DFT results

tetragonal Co2FeCr in P4/mmm, #123 | OFR2 (remark: doubtful) | density of states within about 0.4 eV of the Fermi level: 0.840 states/eV per atom | spin polarisation near the Fermi level: -71.15 % | largest spin moment on one atom: 2.711 μB
tetragonal Cu4PdAg7Ta4 in I4mm, #107 | PBEsol | density of states within about 0.4 eV of the Fermi level: 0.508 states/eV per atom
tetragonal Co4CaP2 in P42/mnm, #136 | HISS | density of states within about 0.4 eV of the Fermi level: 0.379 states/eV per atom
Ba2CuO3 in Immm | r2SCAN (remark: doubtful: a missing or small moment may come from starting with too little spin, or none) | density of states within about 0.4 eV of the Fermi level: 0.123 states/eV per atom
tetragonal Zn4Th in I4/mmm, #139, aluminum on the zinc site (4-fold site), 1 out of 20 | PBEsol | density of states within about 0.4 eV of the Fermi level: 0.532 states/eV per atom
CaMgAu2 in P4/mmm, neutral Mg vacancy, 32-atom cell | HSE06 | density of states within about 0.4 eV of the Fermi level: 0.343 states/eV per atom
orthorhombic Ga4NAs3 in Amm2, #38, silicon on the gallium site (next to 2 N), 1 out of 16 | optPBE-vdW | density of states within about 0.4 eV of the Fermi level: 0.112 states/eV per atom
NbBSe in R-3m | SCAN+rVV10 (remark: doubtful) | density of states within about 0.4 eV of the Fermi level: 0.180 states/eV per atom